Calculated properties

crystal; symmetry; system; functional; remark; result
protolytic elimination of HBr from TiHBr3 + H2 to form TiH2Br2 in the gas phase; -; -; collision-limit rate theory on CCSD(T)//ωB97X-D3(BJ); "the same calculation in ωB97M-V missed its lab check on rates; no saddle was found, and the real rate may be far lower"; "upper-bound log₁₀[k_∞(100 °C)/(cm³ molec⁻¹ s⁻¹)] -35.0; upper-bound log₁₀[k_∞(200 °C)/(cm³ molec⁻¹ s⁻¹)] -29.2; upper-bound log₁₀[k_∞(300 °C)/(cm³ molec⁻¹ s⁻¹)] -25.4; upper-bound log₁₀[k_∞(400 °C)/(cm³ molec⁻¹ s⁻¹)] -22.7"
wurtzite GaN; -; Zn–Zn complex (Zn_{Ga}–Zn_{Ga}), charge 0, spin 1, about Cs symmetry, nucleus: N with 3 Ga at 1.92 to 1.94 Å and 1 Zn at 2.02 Å, 3.21 Å from the atom with the most spin, mean of 2 alike; PBEsol on HSE06 geometries; probably depends on the cell's size; "isotropic hyperfine parameter A_iso of ¹⁴N 3.23 MHz; ¹⁴N dipolar HFCC A_dip (A∥ = A_iso + 2A_dip) 2.42 MHz; Voronoi spin population of the atom 0.127 electrons"
the gas-phase abstraction Pt(CH3)2(CO)2 + OH → Pt(CH2)(CH3)(CO)2 + H2O; -; -; transition-state theory with Eckart tunneling on r²SCAN-D4//ωB97X-D3(BJ); "not checked against measurements; overstated, as the saddle lies below the reactants"; "log10 rate constant (cm3 molecule-1 s-1, 100 °C, high-P limit) -9.7; log10 rate constant (cm3 molecule-1 s-1, 200 °C, high-P limit) -10.2; log10 rate constant (cm3 molecule-1 s-1, 300 °C, high-P limit) -10.5; log10 rate constant (cm3 molecule-1 s-1, 400 °C, high-P limit) -10.8"
wurtzite ZnO; -; P substituting for O (P_{O}), net spin moment: 0 μB for charge +3, 1 μB for charge +2, metastable defect configuration for charge +3; HISS; "the same atoms are lower as another defect; a lower electronic state was found; it has rearranged away from the named sites; one charge is never the lowest (negative U); from an extrapolated curve; such values missed their lab check"; structural relaxation energy of the q = +2 state from the atomic positions of the q = +3 state 2.01 eV
slab of Pca2_1 Hf0.5Zr0.5O2(111) in contact on both sides with the (111) surface of short-circuited platinum electrodes; -; 6 cation planes thick, ordered alloy, fcc Pt strained to fit the film, abrupt single-domain model, polarization counted from cubic fluorite, with 1 O removed for each outermost cation at its top interface, polarized away from the top interface; r²SCAN+rVV10; "not checked against measurements; an electrode reconstructed in the reference capacitor; includes any change in the interface's reconstruction"; formation energy of the O-deficient interface from the stoichiometric one, referenced to O2 at 0 K without correction 3.21 eV per O removed
Ga atom inserted into amorphous La2Si2O7; -; charge state +1, E_F at midgap, averaged over the lowest-energy site of each cell; PBEsol on r²SCAN geometries; "not checked against measurements; a learned potential made the glass"; "solution energy with respect to elemental bulk Ga 0.41 eV; E_sol (ref. free Ga atom) -2.65 eV"
ceria (CeO2); Fm-3m; Sc on Ce's site, net spin 3 μB at charge +2 and 2 μB at charge +1; DD-r²SCAN; "the same atoms are lower as another defect; such values missed their lab check"; "effective vibrational quantum ħΩ at charge +2 along the generalized coordinate Q between charge states +2 and +1 30 meV; structural relaxation energy of the q = +1 state from the atomic positions of the q = +2 state 1.33 eV; S_HR in charge state +1, from the geometry of charge state +2 37; effective vibrational quantum ħΩ at charge +1 along the generalized coordinate Q between charge states +2 and +1 33 meV; luminescence band width at 0 K for capture of an electron by the defect with charge +2 0.52 eV"
NbSi2; P6_222; Pt impurity, rich limits from the elemental reference phases or the onset of spontaneous vacancy formation, neglecting secondary compound phases; PBEsol on r²SCAN geometries; not checked against measurements; "Q_int (equilibrium, Nb-rich, from the most stable site) 3.95 eV; Q_int (equilibrium, Si-rich, from the most stable site) 4.24 eV"
amorphous SiO2 film surface carrying 4.1 fluorine atoms per nm²; -; etch step (*O)3SiF + Cl(g) → (*O)2SiClF + *O• (Cl• breaking the Si-O back bond, from the Si side), initial first coordination shell of one Si: F at 1.56 Å and O at 1.61, 1.62, 1.63 Å, in-plane cell area 1.45 nm²; HSE06-D3(BJ)//r²SCAN+rVV10 with a ωB97M-V cluster correction; "r2SCAN+rVV10 missed its lab check on barriers; one patch of a glass that a learned potential made; one site of one small amorphous model; semilocal DFT tends to lower or remove radicals' barriers; the surface is metastable, as it has a lower form; without the halogen atom's spin-orbit coupling"; transition state energy with respect to the separated reactants 1.13 eV
otherwise clean GaSb(110) surface; -; "reaction PH2* + H* → PH* + H2(g) (elimination from an adsorbed fragment; the group's H leaves with the other site's H) at two bonded surface atoms (Ga-PH2 and Sb-H), periodic surface cell, 1.58 nm²"; HSE06-D3(BJ)//r²SCAN+rVV10; "not checked against measurements; a higher saddle may lie on the way"; "activation energy 1.64 eV; backward barrier from the adsorbed products 1.18 eV"
iron cluster (n = 2) on a bare ZrN(100) substrate; -; lowest-energy structure found, unreacted with the surface; r²SCAN+rVV10; this method missed its lab check; "E_b/n relative to isolated adatoms (positive = attractive) 0.06 eV; ΔE for detaching one adatom to infinite separation on the surface 0.13 eV; energy per atom relative to the bulk metal 1.70 eV; average energy per atom needed to remove all atoms of the cluster from the surface to vacuum as free atoms 3.19 eV"
transition state of the gas-phase reaction MoH2Cp2 + Si(OOH)(OSiH3)3 → MoH(OOSi(OSiH3)3)Cp2 + H2; -; "singlet path; second reactant: a molecular model of a hydroperoxide; surface modeled: silica"; ωB97X-D3(BJ); another of the model's groups binds in the highest saddle, which may lie too low; "imaginary frequency ν‡ (absolute value) 519 cm-1; r_Mo–H (extra reactant–reactant bond) 2.46 Å; Mayer bond order of the additional Mo–H bond between the two reactants 0.17; net Hirshfeld charge on the first reactant moiety 0.64 e"
Ga on As's site near the interface of Al2O3 on In0.5Ga0.5As(110); -; 9.1 Å into the In0.5Ga0.5As from interface 2, the lower (110) face of In0.5Ga0.5As against Al2O3, at a site bonded to 2 Ga + 2 In, Fermi level at the VBM of In0.5Ga0.5As, against α-Ga and grey As; r²SCAN; "one site in one model; not checked against measurements"; "E^f (q = +1) 2.39 eV; E^f (q = 0) 2.20 eV; E^f (q = -1) 2.38 eV; E^f (q = -2) 2.80 eV"
α-Ge; -; S–Si complex (S_{Ge}–Si_{Ge}), at the measured lattice, charge +1, spin 1/2, about Cs symmetry, nucleus: Ge with 4 Ge at 2.44 to 2.45 Å, 3.92 Å from the atom with the most spin; DD-PBE0 on HSE06 geometries; the isotropic part lacks core polarization; "⁷³Ge isotropic HF parameter a -17.6 MHz; ⁷³Ge axial hyperfine parameter b (defined by A∥ = a + 2b) -1.42 MHz"
CH3CH(CH3)OH* on hfac-precovered Ru(0001) (1.3 hfac/nm²); -; 1.59 nm² cell, hfac: hexafluoroacetylacetonate; rev-vdW-DF2; -; "nearest surface Ru distance from adsorbate O 2.15 Å; maximum C–C bond distance in the adsorbate 1.52 Å; C–O bond length in the adsorbate 1.47 Å"
perovskite BaTiO3:Sr,Zr (2 Sr_Ba + 2 Zr_Ti per 8 f.u.); -; unstressed Cm phase, single quasi-random configuration, pseudocubic frame with a ≤ b ≤ c; PBEsol on r²SCAN+rVV10 geometries; not checked against measurements; "average Born effective charge of Sr along the a axis 2.58 e; average Z*_bb(Sr) 2.58 e; average c-axis Born charge of strontium 2.61 e; average Born effective charge of Ba along the a axis 2.75 e; average Z*_bb(Ba) 2.75 e; average c-axis Born charge of barium 2.83 e"